Simulation summary

Crystal  Space group  Theory  Remark  Formation energy [eV per atom]
Cu4Ge2Se3S3  Pm, #6  r2SCAN  -  -0.23
MgPb2S2Se  I4mm  PET-OMAD-S (machine-learned potential)  -  -0.76
CoPdFe6Pt2Ni6  Cm, #8  SOGGA11  doubtful: it includes the strain energy of another functional's geometry  -0.03
BaScAgTe3  Cmcm, #63  rVV10  doubtful: it includes the strain energy of another functional's geometry  -1.09
YZn2Tl  Cmcm, #63  PET-OMAD-S (machine-learned potential)  -  -0.32
MgCdZnS3  P63mc, #186  r2SCAN  -  -1.12
Ta2WPtSe8  P-6m2, #187  HSE06+D3(BJ)  doubtful: it includes the strain energy of another functional's geometry  -0.57
NbV2Si  Ama2  MS1  doubtful: it includes the strain energy of another functional's geometry  -0.34
HfTi2PdNi3P4  Pm, #6  PBEsol  -  -1.02
Ge5Se7  C2/m  PBEsol  -  -0.20
SrRu2S6  P-31m, #162  r2SCAN  -  -0.65
VMoSi3C5  P3m1  PBEsol  -  0.04
ZrSn3S7Se  R3m, #160  MACE-MPA-0 (machine-learned potential)  -  -0.64
Cr3Se4  R-3, #148  PBEsol  -  -0.49
C6H8Cl2N2Ni  P2/c, #13  r²SCAN+rVV10  -  -0.28
AgCu7  Fm-3m, #225  vdW-DF  -  0.06